Computed values

[r2SCAN meta-GGA] YTaON2 [Pnma, no. 62]: conduction-band effective mass = 0.39 m_0
[r2SCAN meta-GGA] Ti2Ta3Nb2 [C2/m]: shortest Ta–Nb bond length = 2.81 Å, shortest Ti–Nb bond length = 2.83 Å
[r2SCAN meta-GGA] Fe3Co [P2/m, no. 10]: principal EFG component Vzz at the Co site = 2.20 ×10²¹ V/m², cobalt electric field gradient (EFG) asymmetry parameter = 0.10, magnitude of e²qQ/h at the Co site = 22.4 MHz, highest zero-field quadrupole resonance frequency of the Co nuclei = 4.79 MHz
[r2SCAN meta-GGA] UTcS3 [Pnma, no. 62]: plasma frequency = 0.97 eV, r.m.s. Fermi speed = 1.22 ×10⁵ m/s, ρλ = 68.1 ×10⁻¹⁶ Ω m², ωp,min = 0.96 eV, max. plasma freq. = 0.97 eV, resistivity–mean free path product along the best axis = 65.3 ×10⁻¹⁶ Ω m²
[r2SCAN meta-GGA] Li6NBrCl2 [C2/m, no. 12]: ΔE_hull = 29 meV atom⁻¹, atomization energy per atom = 3.16 eV per atom, density = 2.01 g/cc
[r²SCAN+rVV10] AuAsTe4 [C2/m, no. 12]: bare intraband plasma frequency ħω_p = 7.63 eV, minimum principal-axis bare plasma energy ħω_p,min = 6.85 eV, lowest plasmon energy = 17.77 eV, Q_LSP (−ε′/ε″) at 633 nm = 2.5, solar absorptivity of the opaque material = 13 %, visible transmittance T_vis at a film thickness of 10 nm = 23 %
[r²SCAN+rVV10] RbAgS [P6_3/mmc, no. 194]: mh* (ab plane) = 0.33 m_0, hole effective mass along [001] = 8.3 m_0
[r²SCAN+rVV10 shifted to the HSE06 gap] SnSiO3 [R-3, no. 148]: static refractive index n(0) = 2.05, optical permittivity ε_opt = 4.20, 589 nm refractive index = 2.13, static electronic birefringence = 0.068, 589 nm birefringence = 0.099, direct absorption edge (α = 1 μm⁻¹) = 3.90 eV